modified spinel Co2SiO4 was studied in r2SCAN, where its magnetization M equals 0.00 Bohr magnetons per atom.
Within r2SCAN, monoclinic MgP2 (#14) is found to have a mass per unit volume of 2.07 g/cc, an E_compound − E_competing phases of 64 meV/atom and a cohesive energy of 3.31 eV/atom.